Calculated properties

formula	symmetry	system	functional	remark	result	observed
α-quartz SiO2	P3221	N substituting for O, 1 in 18	PBE	-	calculated widest gap near the Fermi level 3.951 eV; calculated gap between filled and empty levels 0.866 eV	undoped SiO2 (quartz, P3121): band gap = 9.0 eV (approximate)
ordered GaAs₀.₈Sb₀.₂(010) surface	Cm	4.1 Å thick	PBE	-	ionization potential 5.15 eV	-
As3SbSe3Te3	P1	Sn substituting for As (next to 3 Se and 3 Te), 1 in 9	PBEsol	doubtful	substitution energy -0.59 eV	-
W₂MoS₃Se₃	Cm	atomically thin sheet, 2 monolayers	PBE+D3(BJ)	doubtful	electron affinity 3.63 eV	-
GeBiSbTe₄	R3m	atomically thin sheet, 1 monolayer	r2SCAN+rVV10	doubtful	ionization potential 5.13 eV	-
VTaC₂	-	thin film exposing the (11-20) face, ~9 Å thick ({110} of the parent cubic lattice), outermost V replaced by Mo	PBEsol	-	calculated band gap 0.00 eV	-
ordered Sn₀.₁Si₀.₄Ge₀.₅	Cm	neutral Si vacancy defect (Vac(Si)) (site 3 of 4), 30-atom simulation cell, with respect to the elemental phases	SevenNet-l3i5 (machine-learned potential)	-	formation energy 1.90 eV	-
IrWO₅	Amm2	neutral Ir antisite on the W site (Ir(W)), 28 atoms per supercell	r²SCAN	-	density of states within about 0.4 eV of the Fermi level 0.288 states/eV per atom	-
Cr3Si-type Nb₃Sb	-	neutral Nb vacancy defect (Vac(Nb)), in the niobium-rich limit, using a cell of 32 atoms	PBEsol	-	formation energy 2.66 eV	-
chalcopyrite CuGaSe₂(110) surface	I-42d	17.7 Å thick	PBE	-	ionization potential 5.00 eV	-
Bi₂P₂Te₂S	P2/m	-	r²SCAN	-	density of states within about 0.4 eV of the Fermi level 0.349 states/eV per atom	-
Ta₂VC₃	I4/mmm	-	PET-OMat-S (machine-learned potential)	-	shear modulus (Hill average) 186.3 GPa; Young's modulus (Hill average) 464.1 GPa; elastic constant C11 563.5 GPa; elastic constant C12 223.3 GPa; elastic constant C13 152.1 GPa; elastic constant C33 555.1 GPa	-
2H-SiC	P63mc	Bi substituting for Si, 1 in 18	SevenNet-0 (machine-learned potential)	-	substitution energy 4.95 eV	-
Co₂Ge(010) surface	Pnma	5.7 Å thick	PET-OMat-S (machine-learned potential)	-	surface energy 1.76 J/m2	-
TiMo₃N₂	Imm2	-	WC	-	density of states within about 0.4 eV of the Fermi level 0.472 states/eV per atom	-
MoSiC₂	P6₃mc	neutral C antisite on the Si site (C(Si)), 32 atoms per supercell	PBE	-	density of states within about 0.4 eV of the Fermi level 0.531 states/eV per atom	-